Simulation summary

Within r2SCAN, Sb at the hcp Ru Σ7 (213̄0)[0001] symmetric tilt GB (Γ = 1/0.61 atoms/nm²) (remark: only its sign was checked against measurements; the host has moments that may be an artifact) is found to have a change in ideal work of separation per segregant atom, Rice-Wang thermodynamic model, segregant remaining at its as-fractured site (negative if embrittling) of -1.09 eV and a ΔW_sep per unit area, no solute redistribution after cleavage of -0.29 J m-2.
grain-boundary Cr in bcc Mo, S3 (111)[11̄0] symmetric tilt boundary (Γ = 1/0.69 atoms/nm²) was studied in r2SCAN (remark: only its sign was checked against measurements), where its Δ(2γ_int) per solute atom in the Rice-Wang model, solute at its most stable site on either fracture surface (negative = embrittling) equals 0.12 eV and its change in work of separation per area, solute in the most favourable surface site on either side of the fracture equals 0.03 J m-2.
Within RPBE, Ta substituting for Al at the Σ5 (310)[001] symmetric tilt grain boundary in L12 Al3Sc (one solute atom per 1.06 nm²) (remark: not checked against measurements) is found to have a change in ideal work of separation per segregant atom, Rice-Wang thermodynamic model, segregant remaining at its as-fractured site (negative if embrittling) of 0.98 eV.
Ge at the Ru/TiN coincidence phase boundary, (0001) plane of Ru against the Ti-terminated (111) plane of TiN (area per solute 1.01 nm², supercell with 16:13 surface cells, rotation angle 13.9°, in-plane strains in TiN of 0.3% and 0.3%) was studied in r2SCAN (remark: this method missed its lab check; an idealized interface, with no sites tried inside the TiN; the conductor would break within itself first), where its Rice-Wang strengthening energy per solute atom (positive = strengthening, negative = embrittling), solute remaining on the TiN surface equals -0.36 eV and its change in ideal work of separation per unit area on solute segregation, solute remaining on the TiN surface equals -0.06 J m-2.